Computed values

a free-standing (001) film of 6 cation layers cut from monoclinic (P21/c) ZrO2, with 1 × (O replaced by NH) on each face per 27 Å² cell by one-shot HSE06 on r²SCAN+rVV10 orbitals and geometries (remark: not checked against measurements; sensitive to the arrangement of H; the k-mesh can miss a band edge) -> electron affinity (from the bulk band edge, mean of both faces) 2.06 eV
free-standing HfO2 slab (parent phase: monoclinic P21/c, orientation: (-111), cation layers: 5), per face and per 44 Å² cell: 1 O exchanged, each for 2 F by r²SCAN+rVV10 (remark: not checked against measurements; the k-mesh can miss a band edge) -> electron affinity (from the bulk band edge, mean of both faces) 2.84 eV
freestanding (010)-oriented Hf0.5Zr0.5O2 thin film 7 cation layers thick, cut from the ferroelectric orthorhombic Pca2_1 phase, clean slab, c as the polar axis, Hf layers alternating with Zr layers by r²SCAN+rVV10 (remark: not checked against measurements; the k-mesh can miss a band edge) -> electron affinity (from the bulk band edge, face with the higher vacuum level) 3.21 eV, electron affinity (from the bulk band edge, face with the lower vacuum level) 3.13 eV